Calculated properties

transition-state theory on optB88-vdW//r2SCAN+rVV10 gives RuO4 adsorbed on a full inhibitor layer of trimethoxy(phenyl)silane (bound by SiPh(OMe)3 + H* → SiC8H11O2* + CH4O; 2.1 per nm²) on a-SiO2 (4.1 OH/nm²) (simulation cell cross-section 1.45 nm²) (remark: not checked against measurements; one patch of a glass that a learned potential made; the slab has a lower form; with estimated vibrations) an Arrhenius activation energy Ea,des for desorption of the intact molecule, T = 250 °C of 0.48 eV, a log10 k_des (k_des in s⁻¹) for desorption of the intact molecule at 150 °C of 9.7, a log10 k_des (k_des in s⁻¹) for desorption of the intact molecule at 250 °C of 10.8 and a log10 k_des (k_des in s⁻¹) for desorption of the intact molecule at 350 °C of 11.5.
r2SCAN+rVV10 gives tBuOH adsorbed on fluorinated α-Al2O3(0001), with 15.3 bridging F per nm² (not dissociated, surface concentration 0.73E14 cm-2) (remark: not checked against measurements) an Ead (negative values indicate attraction to the surface) of -0.35 eV.
HSE06 ΔSCF on r2SCAN+rVV10 geometries gives an N atom (bonded to 2 H and C, and to Zn of the surface; donating an H bond to O) of intact adsorbed aniline on clean amorphous InGaZnO4 surface (θ = 0.86 nm⁻²) (remark: not checked against measurements; one small patch, and a learned potential made the glass) a N 1s core-level shift with respect to N bound to 2 H and C in gaseous aniline of 1.26 eV.
r2SCAN with semicore states predicts that an O atom (bonded to 1 In, 1 Ga and 2 Zn at 1.81 to 2.49 Å) in amorphous indium gallium zinc oxide with an atomic ratio of In:Ga:Zn = 1:3:6 (melt-quench model no. 4, without defects) (remark: such values missed their lab check; a learned potential made the glass) has a ¹⁷O NMR quadrupolar coupling parameter C_Q of -2.08 MHz.
r2SCAN+rVV10 gives a slab model of the orthorhombic Pca21 Hf0.5Zr0.5O2 (011) surface (free-standing, 8 cation layers) (spontaneous polarization along c, Hf/Zr/Hf/Zr plane sequence, 1 OH⁻/37 Å² added to the + face, 1 H⁺/37 Å² to the − face) (remark: not checked against measurements) a surface stress f along the 5.25 Å cell axis (f > 0 for tension) of -0.12 N/m, a surface stress in the in-plane direction orthogonal to the 5.25 Å edge of the surface cell (positive values tensile) of 3.66 N/m and a magnitude of the shear component of the surface stress along the 5.25 Å axis of 0.04 N/m.
DD-r2SCAN gives interstitial Pt in 4H-SiC [P63mc] (net spin 1 μB at charge +1 and 0 μB at charge 0) (remark: from an extrapolated curve; such barriers missed their lab check, and real ones can be far lower) a classical hole-capture energy barrier from the crossing of the configuration-coordinate curves, initial charge 0 of 0.92 eV.
r2SCAN+rVV10 predicts that aminated monoclinic HfO2(001) (3.8 bridging NH2/nm², 3.8 bridging OH/nm²) after adsorption of 5.7 HCl/nm² (1.05 nm^2 surface supercell) (remark: a rebuilt layer, which a real surface needn't reach; the starting surface has a lower form) has a mean Bader charge per added chlorine atom bonded to 2 Hf of -0.70 e and a mean length of the Cl-Hf bonds formed by added Cl with Hf coordination number 2 of 2.636 angstrom.
rev-vdW-DF2 predicts that an ordered monolayer of the phosphonic acid C2H7O3P (R-PO(OH)2 → RPO3H* + ½ H2, R = ethyl) on unmodified tungsten (110) (molecular coverage 4.72 nm⁻², 1 per periodic cell) (remark: this kind of calculation missed its lab check; such changes were mostly too negative) has a work function shift ΔΦ on coating of -3.14 eV.
transition-state theory on optB88-vdW//r2SCAN+rVV10 gives the reaction MoCl5 → MoCl4* + Cl* at a full inhibitor layer of aniline (bound by aniline → C6H6N* + ½ H2; 3.4 per nm²) on bare WC(0001), ending in W (at a gas pressure of 10 Pa, in a 0.88 nm² simulation cell) (remark: not checked against measurements; each molecule is taken to wait as the bound ion; from a constrained structure, not a true saddle; other bonds change too; the top may be a constrained point on the way into the layer; with estimated vibrations) a log10 kr (reverse reaction, kr in s⁻¹) at 400 °C of -7.7.
r2SCAN+rVV10 gives the etch step (*Si)2(*SiI)SiI + I2(g) → (*Si)2SiI2 + *SiI2 (I2 breaking the Si-Si dimer bond) on (2×1)-reconstructed Si(100) carrying one I on every dimer atom (1.18 nm^2 surface supercell) (remark: this method missed its lab check on barriers; a lower path may exist; includes the strain of a crowded layer) an intrinsic activation energy (relative to the adsorbed reactant) of 3.21 eV and a TS energy relative to separated reactants of 2.84 eV.
PBEsol on HSE06 geometries predicts that the model's 3 C atoms bonded to three Si and one O in the 4H-SiC in a stack of 4H-SiC/SiO2 heterostructure formed on the polar faces (model no. 2) (remark: atoms' shifts narrowly missed their lab check; one small model of the interface) has a mean initial-state C 1s binding-energy shift (relative to the mean line inside the 4H-SiC) of 1.60 eV, a lowest initial-state C 1s binding-energy shift (relative to the mean line inside the 4H-SiC) of 1.56 eV and a highest initial-state C 1s binding-energy shift (relative to the mean line inside the 4H-SiC) of 1.62 eV.
r2SCAN on r2SCAN+rVV10 geometries gives a C atom (bonded to 3 H and Si; one of 3 alike) of intact adsorbed SiMe3(OMe) on bare CoSi2(111), ending in a Si-Co-Si trilayer (coverage 0.91 per nm²) a Bader atomic charge q(C) in the electronic ground state of -0.82 e and a full span of initial-state C 1s XPS shifts within the set of like atoms (highest − lowest) of 0.29 eV.
CCSD(T)//ωB97X-D3(BJ) predicts that cleavage of the IrO2Cl–Cl bond in gas-phase IrO2Cl2 (remark: not checked against measurements; some of this molecule's thresholds have a large triples correction) has a D_0 of 1.11 eV.
r2SCAN+rVV10 gives one H2O molecule in amorphous Y2O3 (at one cell's lowest site, centred 2.11 Å from the nearest atom of the undisturbed glass, closest contact H to O 1.58 Å) (remark: not checked against measurements; a learned potential made the glass; bonds of the glass change; for the intact gas, which may also react with the glass) an insertion energy (from the gas phase, negative when bound) of -0.63 eV and a ZPE correction to the solution energy of 0.10 eV.
LAK gives N on O's site in a stack of orthorhombic Hf0.5Zr0.5O2 between W(001) electrodes with 6.0 more O per nm² (topmost electrode plane facing the oxide at interface 1, 1 W + 2 Zr ligands, Ns = 7.5×10¹³ cm⁻²) (remark: one site in one model; the defect moves or rebonds away from this site; includes another atom's leaving its site; includes a wider rearrangement of the stack; far spins add noise; not checked against measurements) a formation energy with EF at the electrode Fermi level, relative to N2 and O2 molecules of 2.73 eV.
scalar-relativistic PBE0 predicts that a single gas-phase pair of neutral Ar atoms (ΔE = E_pair − ΣE_atom, lowest electronic state identified) (remark: the same calculation in r2SCAN missed its lab check on noble gases' repulsion below 80 eV) has an energy relative to the separated atoms at R = 1.6 Å of 15.37 eV, an energy relative to the separated atoms at R = 1.8 Å of 8.363 eV, an energy relative to the separated atoms at R = 2 Å of 4.389 eV, an energy relative to the separated atoms at R = 2.2 Å of 2.234 eV, an energy relative to the separated atoms at R = 2.4 Å of 1.107 eV and an energy relative to the separated atoms at R = 2.6 Å of 0.534 eV.